rev-vdW-DF2 gives SiH3* → SiH2* + H* on Si-terminated IrSi(011) (b < a < c) with 15.3 Si nm⁻² preadsorbed (surface cell area 1.57 nm²) (remark: not checked against measurements; the surface itself rearranges; the layer is metastable) a reaction energy (each species adsorbed separately) of -0.65 eV. ωB97M-V//r2SCAN+rVV10 predicts that the etch step *OH + *OH → *O + H2O(g) (H2O forming from OH and a neighbouring OH; once the site has reacted with 2 HBr) on clean (001)-oriented slab of monoclinic ZrO2 (1.07 nm² surface cell) (remark: not checked against measurements; the initial surface may have a lower form; the product is barely a minimum; the surface is metastable, as it has a lower form) has a reaction energy (to the adsorbed products, before desorption) of 0.25 eV. rev-vdW-DF2 on r2SCAN+rVV10 geometries gives the reaction La-O + HCl → La-Cl + H-O of one molecule with one La-O bond in amorphous La2Hf2O7 (mean over 2 typical bonds) (remark: the same calculation in r2SCAN+rVV10 missed its lab check on reaction energies; a learned potential made the glass; the search is unsure in glasses with a metal; at some sites the attacked bond doesn't fully break; at some sites it includes a lasting rearrangement of the glass) a reaction energy (from the free gas and the empty glass, negative if favourable) of -0.39 eV. RPBE//rev-vdW-DF2 predicts that dissociation of adsorbed cyclo[CH(SiCl)CHCHCHCH] into adsorbed cyclo[CH(Si)CHCHCHCH] and adsorbed Cl on the Ni/Si-terminated NiSi(010) slab (axis convention b < a < c) (remark: not checked against measurements) has a reaction energy (each species adsorbed separately) of 0.17 eV. RPBE//rev-vdW-DF2 gives HCOOH* → HCO* + OH* on Mo(321) precovered with 6.3 Br atoms/nm² (surface cell area 1.11 nm²) (remark: not checked against measurements) a reaction energy (each species adsorbed separately) of -1.62 eV. HSE06-D3(BJ)//r2SCAN+rVV10 gives the etch step *Ni + *OH + HF(g) → *Ni-F + H2O(g) (HF turning OH into H2O; once the site has reacted with 1 HF) on clean NiO(100) (1.38 nm² surface cell) (remark: not checked against measurements; no Hubbard U; other bonds change too) a reaction energy (from the separated reactants to the separated products, at the best site found) of 0.22 eV. rev-vdW-DF2 predicts that the elementary step Ir(cyclo[CCHCHCHCH])(ads) → Ir(ads) + cyclo[CCHCHCHCH](ads) on the Ir(100) surface (remark: this method puts whole depositions too far uphill; an adsorbate's ring lies on the surface, and has nearly left its metal) has a reaction energy (each species adsorbed separately) of 0.23 eV. rev-vdW-DF2//r2SCAN+rVV10 gives the reaction O-H* + O-InMe(dmp)* → (O)2In(dmp)* + CH4 (later ligand exchange; following O-H* + InMe2(dmp) → O-InMe(dmp)* + CH4; the grafted In is bonded to one O and one OH of the surface; dmp = 3-dimethylaminopropyl) on hydroxylated In2O3 (bixbyite) (111), 3.4 bridging OH/nm^2 (1.78 nm² surface cell) (remark: not checked against measurements; may be largely strain) a reaction energy (to the separated products) of 1.39 eV, a reaction energy (to the adsorbed products, before desorption) of 1.19 eV and a desorption energy of the gaseous product of 0.19 eV. RPBE//rev-vdW-DF2 predicts that bond scission in Ta(CH3O)4(NH2)* to give Ta(CH3O)3(NH2)* and CH3O* on the N-terminated ε-TaN(10-11) slab (remark: this method puts whole depositions too far uphill; a bond is so stretched that an adsorbate may be little more than its pieces) has a reaction energy (each species adsorbed separately) of -1.51 eV. rev-vdW-DF2 gives the reaction Al(CH3)* → Al* + CH3* on Al-terminated Al3Ti(110) precovered with 10.7 C per nm² (1.4 nm² cell) (remark: this method puts whole depositions too far uphill; the surface itself rearranges; the layer rearranges into a lower form than its reference; the layer has a lower arrangement that the search missed; may include a further rebuilding of the surface) a reaction energy (each species adsorbed separately) of -0.12 eV. rev-vdW-DF2 gives the reaction N2H4* → 2 NH2* on Ru(10-15) precovered with 1.8 acac per nm² (1.69 nm² cell, acac: acetylacetonate) (remark: not checked against measurements) a reaction energy (each species adsorbed separately) of -2.11 eV. optB88-vdW//rev-vdW-DF2 gives the reaction Al(EtCp)I* → Al(EtCp)* + I* on Al-terminated NiAl(100) (remark: this method puts whole depositions too far uphill; an adsorbate's ring lies on the surface, and has nearly left its metal) a reaction energy (each species adsorbed separately) of -0.32 eV. r2SCAN+rVV10 gives the reaction O-InMe2* + OH → O-InMe(OH)* + Me (ligand's substitution by a radical; following O-H* + InMe3 → O-InMe2* + CH4; the grafted In is bonded to one O and one OH of the surface) on α-cristobalite SiO2(101) with a single-silanol surface concentration of 4.9 × 10¹⁴ cm⁻² (1.63 nm² supercell) (remark: not checked against measurements) a reaction energy (from the separated reactants to the separated products) of -1.37 eV, a reaction energy (from the separated reactants to the separated products, at the best site found) of -1.53 eV, a reaction energy (from the separated reactants to the adsorbed products, before desorption) of -1.67 eV and a desorption energy of the gaseous product of 0.31 eV. r2SCAN+rVV10//rev-vdW-DF2 gives the reaction AlH2(iPr-amd)* → AlH(iPr-amd)* + H* on Al/Cu-terminated η2-CuAl(001) (axes b < c < a) (iPr-amd: N,N'-diisopropylacetamidinate) (remark: this method puts whole depositions too far uphill) a reaction energy (each species adsorbed separately) of 0.17 eV. r2SCAN+rVV10//rev-vdW-DF2 gives the decomposition of SiH3Cl* to SiH2Cl* + H* over silicon-terminated tetragonal WSi2(112) with preadsorbed oxygen (12.9 atoms/nm²) (surface cell area 1.24 nm²) (remark: not checked against measurements; the surface itself rearranges; it may split as it lands; may include a further rebuilding of the surface) a reaction energy (each species adsorbed separately) of -0.31 eV. RPBE//rev-vdW-DF2 gives the reaction Si3H8* → SiH3SiH2SiH2* + H* on Si-terminated MnP-type RhSi(011) (axes b < a < c) precovered with 12.6 Si per nm² (1.58 nm² cell) (remark: not checked against measurements; the search may have missed a lower arrangement of the layer) a reaction energy (each species adsorbed separately) of -0.80 eV. HSE06-D3(BJ)//r2SCAN+rVV10 gives the reaction H2O(g) + C2H5* → OH* + C2H6(g) (exchange with a surface group; the molecule's H atom bonds to the surface group's C atom, and the rest of the molecule stays on the surface) at a surface Ga atom on otherwise unpassivated GaN(10-10) surface (neighbouring N atom carrying H, lateral cell area 1.32 nm²) (remark: not checked against measurements) a reaction energy (from the separated reactants to the separated products) of -0.64 eV. rev-vdW-DF2 gives the reaction CH3OH* → CH3* + OH* on Rh(111) precovered with 3.0 CH2CHCH2 per nm² (1.01 nm² cell) (remark: not checked against measurements) a reaction energy (each species adsorbed separately) of -0.15 eV. RPBE//rev-vdW-DF2 predicts that the reaction Mo(NH3)P(PF3)3* → MoP(PF3)3* + NH3* on Mo/N-terminated β-Mo2N(001) (remark: this method puts whole depositions too far uphill; the program warned about an electronic state) has a reaction energy (each species adsorbed separately) of -1.15 eV. rev-vdW-DF2 predicts that the reaction NHNH* → 2 NH* on Pt(111) (remark: not checked against measurements) has a reaction energy (each species adsorbed separately) of -1.24 eV. optB88-vdW//rev-vdW-DF2 predicts that the bond-breaking step that turns adsorbed CH2CHCC into adsorbed CHCHCC plus hydrogen adatom on Al/Ru-terminated RuAl(110) (remark: not checked against measurements) has a reaction energy (each species adsorbed separately) of -0.28 eV. RPBE//rev-vdW-DF2 gives the surface reaction NiCl2* → NiCl* + Cl* on nickel-terminated δ-Ni2Si(100) (axes b < a < c) precovered with 13.4 silicon atoms/nm² (surface cell area 1.05 nm²) (remark: this method puts whole depositions too far uphill; the surface itself rearranges; it may split as it lands) a reaction energy (each species adsorbed separately) of -0.80 eV. r2SCAN+rVV10 gives the etch step *AlF + HF(g) → *AlF-F + H (on 1 O), where F is shared with Al and Al (HF splitting its H-F bond) on α-Al2O3(1-102) fluorinated to 8.2 terminal F and 8.2 bridging F per nm² (at a site with one Al that starts bonded to O at 1.83, O at 1.85, O at 1.88, O at 1.94, O at 2.00 and F at 1.93 Å, 1.22 nm² cell) (remark: not checked against measurements; other bonds change too; the surface is metastable, as it has a lower form) a reaction energy (from the separated reactants to the product) of 0.40 eV. rev-vdW-DF2 predicts that the reaction cyclo[CH2CH2CH2CHCH]* → cyclo[CH2CH2CHCHCH]* + H* on Si/Ti-terminated Ti5Si3(0001) (remark: not checked against measurements; the program warned about an electronic state) has a reaction energy (each species adsorbed separately) of -0.85 eV. r2SCAN+rVV10 gives the reaction Al(CH3)3(g) → Al(CH3)2* + CH3* (dissociative adsorption; the two halves go to the two atoms of one dimer) at whichever two nearby dimer atoms give the lowest path (bare Ge and bare Ge) on 2×1 reconstruction of the clean Ge(001) surface (2.56 nm² surface cell) (remark: not checked against measurements) a reaction energy (from the separated reactants to the product) of -1.94 eV. r2SCAN on r2SCAN+rVV10 geometries predicts that the reaction Ti-O + H2 → Ti-H + H-O of one molecule with one Ti-O bond in amorphous SrTiO3 (mean over 3 typical bonds) (remark: the same calculation in r2SCAN+rVV10 missed its lab check on reaction energies; a learned potential made the glass; the search is unsure in glasses with a metal; reducing the cations instead may be far more favourable; at some sites the attacked bond doesn't fully break) has a reaction energy (from the free gas and the empty glass, negative if favourable) of 1.23 eV. rev-vdW-DF2 predicts that the bond-breaking step that turns adsorbed CNH2 into adsorbed CNH plus hydrogen adatom on Co/Si-terminated CoSi2(110) (remark: not checked against measurements) has a reaction energy (each species adsorbed separately) of 0.24 eV. r2SCAN+rVV10 gives the reaction PH3(g) → PH2* + H* (dissociative adsorption; PH2 goes to the In atom and H to the As atom) at two bonded surface atoms (bare In and bare As) on clean GaAs(110) surface (1.35 nm² surface cell) (remark: not checked against measurements) a reaction energy (from the separated reactants to the product) of -0.48 eV. r2SCAN+rVV10 gives the reaction B-N + CH3OH → B-OCH3 + H-N of one molecule with one B-N bond in amorphous SiBCN with 8% H (modelled as Si28B24N54C8H10) (at one 1.46 Å bond picked for a low transition state, with the attacked B bonded to 2 N and 1 C, and the leaving N to 1 B and 2 Si at angles of 109° and 114° to the bond) (remark: this method missed its lab check on reaction energies; the glass is a bond-switching model; this glass's gap and easiest reactions may be those of defects; the attacked bond doesn't fully break) a reaction energy (from the free gas and the empty glass, negative if favourable) of -0.88 eV. r2SCAN+rVV10//rev-vdW-DF2 gives SiClOCH3(ads) → CH3O(ads) + SiCl(ads) on ZrSi2(021) (Si termination, axis order c < a < b) (remark: not checked against measurements) a reaction energy (each species adsorbed separately) of -0.75 eV. rev-vdW-DF2 gives the decomposition of SiH2Br2* into SiH2Br* and Br* over the Mo/Si-terminated (110) facet of MoSi2 in its tetragonal phase (remark: not checked against measurements) a reaction energy (each species adsorbed separately) of -0.13 eV. RPBE//rev-vdW-DF2 predicts that the reaction Ru(Me-amd)2(CO)2* → Ru(CH3NC(CH3)NCH2)(Me-amd)(CO)2* + H* on Ru/Si-terminated CsCl-type RuSi(110) (Me-amd: N,N'-dimethylacetamidinate) (remark: this method puts whole depositions too far uphill) has a reaction energy (each species adsorbed separately) of -0.57 eV.